First-principles data

Ba(BF4)(PF6) (P-62m) was studied in r²SCAN shifted to the HSE06 gap, where its E_onset (direct absorption, α = 1/μm) equals 10.90 eV, its calculated offset of the absorption onset above the band gap equals 0.88 eV, its E_onset (direct absorption, α = 10/μm) equals 11.55 eV, its coefficient of direct absorption for 589 nm light equals 0.00 per μm and its ideal solar cell efficiency for a 0.5 μm thick absorber with direct absorption only equals 0.0 %.